{"compound": "BaGa3LaO7", "space_group": "Cmm2, orthorhombic", "method": "HSE06", "calculated least direct gap [eV]": 5.12, "calculated band gap with spin-orbit coupling [eV]": 5.11}
{"compound": "Ag3AuS2", "space_group": "R32", "method": "HSE06", "calculated least direct gap [eV]": 2.45, "calculated band gap with spin-orbit coupling [eV]": 2.08, "calculated least direct gap with spin-orbit coupling [eV]": 2.39}
{"compound": "NaCa2YCl8", "space_group": "P2/m", "method": "HSE06", "calculated least direct gap [eV]": 6.31, "calculated band gap with spin-orbit coupling [eV]": 6.22}
{"compound": "CdCsF6Pd", "space_group": "Imma, orthorhombic", "method": "HSE06", "calculated least direct gap [eV]": 2.36}
{"compound": "BiCuTe2", "space_group": "Pnma, orthorhombic", "method": "HSE06", "calculated least direct gap [eV]": 1.09, "calculated band gap with spin-orbit coupling [eV]": 0.42, "calculated least direct gap with spin-orbit coupling [eV]": 0.53}
{"compound": "Ge2SeTe", "space_group": "R-3m, rhombohedral", "method": "HSE06", "calculated least direct gap [eV]": 0.53, "calculated band gap with spin-orbit coupling [eV]": 0.43, "calculated least direct gap with spin-orbit coupling [eV]": 0.43}
{"compound": "Cl18Nb6Tl2V", "space_group": "R-3, rhombohedral", "method": "HSE06", "calculated least direct gap [eV]": 1.37, "calculated band gap with spin-orbit coupling [eV]": 1.25}
{"compound": "AsO6V2", "space_group": "P2_12_12_1, orthorhombic", "method": "HSE06", "calculated least direct gap [eV]": 2.34}
{"compound": "Pb2TeBr2", "space_group": "P-3m1", "method": "HSE06", "calculated least direct gap [eV]": 2.24, "calculated band gap with spin-orbit coupling [eV]": 1.41, "calculated least direct gap with spin-orbit coupling [eV]": 1.41}
{"compound": "BGaLi2O4", "space_group": "I-4, tetragonal", "method": "HSE06", "calculated least direct gap [eV]": 6.75, "calculated band gap with spin-orbit coupling [eV]": 6.58}
{"compound": "BaPbF6", "space_group": "R-3m", "method": "HSE06", "calculated least direct gap [eV]": 5.32, "calculated band gap with spin-orbit coupling [eV]": 5.35, "calculated least direct gap with spin-orbit coupling [eV]": 5.35}
{"compound": "AlCrIn2S6", "space_group": "C2/c, monoclinic", "method": "HSE06", "calculated least direct gap [eV]": 2.31}